{"formula": "tetragonal Pb2Au2La", "sg": "I4/mmm, tetragonal", "xc": "MACE-MPA-0 (machine-learned potential)", "remark": "doubtful: it relaxed to a cell whose proportions differ from the given one's by over 8%", "formation energy from the elements [eV/atom]": -0.28}
{"formula": "tetragonal Ti4ScHf3As4", "sg": "I4mm, tetragonal", "xc": "MACE-MPA-0 (machine-learned potential)", "formation energy from the elements [eV/atom]": -0.93}